DFT results

compound  symmetry  system  functional  formation enthalpy [eV per atom]
HfZr<sub>2</sub>C<sub>2</sub>  P-3m1  -  r²SCAN  -0.87
LiCuTe  F-43m  -  r²SCAN  -0.56
Pd<sub>12</sub>O<sub>6</sub>BrCl<sub>11</sub>  C2  -  r²SCAN  -0.60
ordered K<sub>0.5</sub>Na<sub>0.5</sub>GaTe<sub>2</sub>  C2/c  -  r2SCAN+rVV10  -0.74
MoTeSe  Pnma  -  r2SCAN+rVV10  -0.51
TiNbTe<sub>3</sub>  Cm  spin polarization neglected  r2SCAN+D4  -0.64
AgScGeSe3  R3m  -  r²SCAN  -0.89
CuRhRuO<sub>4</sub>  Imma  -  r²SCAN  -0.88
ordered LaZr<sub>0.5</sub>Ti<sub>0.5</sub>O<sub>2</sub>N  P2<sub>1</sub>  -  r²SCAN  -3.03
Li<sub>2</sub>In<sub>3</sub>Ge<sub>3</sub>  P-6m2  -  r²SCAN  -0.21
Th<sub>3</sub>Ni<sub>3</sub>Sb<sub>4</sub>  I-43d  -  r²SCAN  -1.00
Sc4TiO8  Amm2  -  LDA  -3.78